According to PET-OMAD-S (machine-learned potential), SrGeSb in R3 has a ΔHf of -0.46 eV atom⁻¹. According to PBE+U, Mn₂O₉SrTi₂ in Pmmn has a ΔHf of -2.75 eV atom⁻¹. According to LDA+SOC, β-GeTe has a ΔHf of -0.08 eV atom⁻¹. Experiment gives GeTe (R3m) a formation enthalpy of -7.8 kcal/mol, or -0.169 eV/atom (298 K). According to PBE, Al₁₂MoTaTi₂ in P4/mmm (remark: doubtful: it includes the strain energy of another functional's geometry) has a ΔHf of -0.36 eV atom⁻¹. At the PBE+U level, Cd3Fe3VO8 in C2/m shows a ΔHf of -1.60 eV atom⁻¹. According to PBEsol, CeFe₄La in F4̄3m (remark: doubtful) has a ΔHf of 0.02 eV atom⁻¹. According to PBEsol, CoW₁₅ in Pm3̄m has a ΔHf of 0.07 eV atom⁻¹. According to vdW-DF-cx, Cu₂LiLu in Fm3̄m has a ΔHf of -0.03 eV atom⁻¹. According to LAK, ordered Si₀.₅Ge₀.₃₇₅Sn₀.₁₂₅ in Pmm2 has a ΔHf of 0.08 eV atom⁻¹. At the rSCAN level, CoNiSnZn in P4mm (remark: doubtful: it includes the strain energy of another functional's geometry) shows a ΔHf of 0.03 eV atom⁻¹. According to PBEsol, Al3NAsSb in P3m1 has a ΔHf of -0.19 eV atom⁻¹. According to PBE, CoPd₂PtSi₄ in Pm has a ΔHf of -0.58 eV atom⁻¹. According to r2SCAN, CMo₄N₃Ti₈ in P3̄m1 has a ΔHf of -0.81 eV atom⁻¹. At the r²SCAN+rVV10 level, Al₃As₂Sb in Imm2 (remark: doubtful: it includes the strain energy of another functional's geometry) shows a ΔHf of -0.46 eV atom⁻¹. According to PET-OMAD-S (machine-learned potential), La₈Te in P6̄2m has a ΔHf of -0.37 eV atom⁻¹. At the PBEsol level, As₂Mg₄Te in P4/mmm shows a ΔHf of -0.33 eV atom⁻¹. At the PBE level, YIn2AlN4 in I4/mmm shows a ΔHf of -0.41 eV atom⁻¹. At the r2SCAN level, CGe₃Si₄ in Pm (remark: doubtful: it includes the strain energy of another functional's geometry) shows a ΔHf of 0.29 eV atom⁻¹. At the PET-OMat-S+D3(BJ) (machine-learned potential) level, ClNa in P6₃/mmc (P6̄2m symmetry prior to optimization) shows a ΔHf of -2.02 eV atom⁻¹. In the lab, ClNa (phase not stated) shows a formation enthalpy of -411.15 kJ/mol (from reaction enthalpies via Hess's law). At the PET-OMat-S+D3(BJ) (machine-learned potential) level, BiSbSe₂Te in R3m shows a ΔHf of -0.25 eV atom⁻¹. At the rev-vdW-DF2 level, O₂SnZn in P4/nmm shows a ΔHf of -1.30 eV atom⁻¹. According to PET-OMat-S (machine-learned potential), Pt₃Sn₂Zn₃ in P6̄m2 has a ΔHf of -0.27 eV atom⁻¹. At the PET-OMat-S (machine-learned potential) level, In₃Zn₅ in P3m1 (remark: doubtful: it relaxed to a cell whose proportions differ from the given one's by over 8%) shows a ΔHf of 0.10 eV atom⁻¹. At the MACE-MPA-0+D3(BJ) (machine-learned potential) level, ordered Mg₀.₅Zn₀.₅Se in P3m1 (P3m1 chemical order, 12% hetero-pairs) shows a ΔHf of -0.96 eV atom⁻¹.